1. hexagonal ordered CaS0.5Se0.5 [No. 187]: DFT-r2SCAN formation energy -2.22 eV per atom
2. Pd2GeSi [Pmn21], +3% uniaxial strain along [010]: DFT-PBE lattice constant a 3.404 Å, lattice constant b 5.992 Å, lattice constant c 6.248 Å, density 8.172 g/cm³, mean distance to the nearest neighbour 2.517 Å, shortest distance from Si to its first shell of neighbours 2.466 Å
3. In4SbAs3 [P-43m]: TPSS formation energy -0.16 eV per atom
4. trigonal Pb6O [No. 163], -1% equibiaxial strain in (0001): DFT-PBE (remark: doubtful) energy relative to the unstrained cell 0.403 meV/atom
5. monoclinic ordered Sn0.5Ge1.5SiN4 [No. 6], +4.5% [001]/[010] shear strain: PBE+D3 (remark: doubtful) hole mass (harmonic mean over directions) 1.399 m_e
6. monoclinic InGa2N3 [No. 8], +1% equibiaxial strain in (100): SevenNet-0 (machine-learned potential) energy relative to the unstrained cell 2.073 meV/atom, mean in-plane stress, positive in tension 2.512 GPa
7. monoclinic PdAu4Cu3Sn4 [No. 12], uniaxial strain ε = -3.6% along [001]: DFT (LDA) density of states within about 0.4 eV of the Fermi level 0.321 states/eV per atom, uniaxial stress, positive in tension -5.002 GPa
8. trigonal HfW2CN2 [No. 156]: SevenNet-0 (machine-learned potential) (remark: doubtful: it relaxed to a cell whose proportions differ from the given one's by over 8%) volume 11.0 Å³ per atom
9. orthorhombic Sr2TiSnO6 [No. 25], using the Ba2TiSnO6 cell parameters: optB86b-vdW (remark: doubtful) electron effective mass 0.39 electron masses
10. monoclinic TaTi3Si3Ge [No. 6]: DFT-PBEsol shortest distance from Ta to its first shell of neighbours 2.576 Å, longest distance from Ta to its first shell of neighbours 2.944 Å
11. trigonal Ba3Hf2SnO9 [No. 164]: DFT-PBEsol volume 14.3 Å³ per atom
12. Ni2SSe [P4mm]: DFT (LDA) (remark: doubtful: it relaxed to a cell whose proportions differ from the given one's by over 8%) shear modulus (Hill average) 35.67 GPa, Young's modulus (Hill average) 91.89 GPa, elastic constant C11 133.0 GPa, elastic constant C12 66.90 GPa, elastic constant C13 44.13 GPa, elastic constant C33 93.27 GPa
13. Sr2SnPbO6 [P4/mmm], at 4 GPa: DFT-r2SCAN calculated band gap 0.28 eV
14. BaSrTi2O6 [Fm-3m], -4.5% uniaxial strain along [111]: rigid-ion Morse (force field) volume 12.1 Å³ per atom
15. Ni [Fm-3m], -1.5% biaxial strain in the (111) plane, other dimensions held: DFT-r2SCAN magnetic moment 0.70 μB per atom; vs observed: unstrained Ni (fcc, Fm-3m): saturation moment per atom = 0.61 μB (0 K)
16. rhombohedral ordered AlP0.2As0.4Sb0.4 [No. 160]: PET-OMat-S (machine-learned potential) elastic constant C44 30.79 GPa, Poisson's ratio (Hill average) 0.261, Vickers hardness (empirical estimate) 5.130 GPa, longitudinal speed of sound in a polycrystal 5.371 km/s, transverse speed of sound in a polycrystal 3.055 km/s, elastic Debye temperature 343.4 K
17. monoclinic FeCo2Pt [No. 12]: DFT-PBEsol volume 12.2 Å³ per atom
18. double perovskite Ba2YTaO6 [No. 225], uniaxial strain ε = +2% along [110]: DFT-PBE energy relative to the unstrained cell 3.318 meV/atom, uniaxial stress, positive in tension 3.599 GPa
19. O3-NaVO2, +1.5% equibiaxial strain in (001): DFT-PBEsol (remark: not the ground state) lattice constant a 2.997 Å, lattice constant c 16.02 Å, density 4.227 g/cm³, mean distance to the nearest neighbour 2.116 Å, shortest distance from Na to its first shell of neighbours 2.352 Å, longest distance from Na to its first shell of neighbours 2.355 Å; vs observed: unstrained NaVO2 (α-NaFeO2 type, R-3m): a = 3.01, c = 16.07 Å (approximate, recalculated lattice parameters)
20. monoclinic VCrSe2 [No. 12], +2% equibiaxial strain in (001): DFT-PBEsol density of states within about 0.4 eV of the Fermi level 0.658 states/eV per atom, largest spin moment on one atom 3.185 μB
21. tetragonal CoPd3 [No. 123]: DFT-PBEsol density of states within about 0.2 eV of the Fermi level 1.577 states/eV per atom, mean Fermi velocity 2.011 10⁵ m/s, spin polarisation near the Fermi level -59.05 %, largest spin moment on one atom 2.054 μB; vs observed: CoPd3 (phase not stated): ordered moment = 2 μB (for Co, neutron diffraction)
22. IF3 [Cmc21], +1.5% shear strain between [001] and [010]: DFT (LDA) hole mass (harmonic mean over directions) 1.403 m_e
23. K4BeP2 [R-3m]: SevenNet-l3i5 (machine-learned potential) (remark: without LO-TO splitting) highest zone-center phonon 840 cm⁻¹
24. SiSn3Se8 [Cmmm], at 1 GPa: DFT-PBE calculated band gap 0.00 eV